DFT results

Calculations on Zr₃MoN₆ (Pnma) with r2SCAN yield a magnetic moment of 0.0 μB/atom.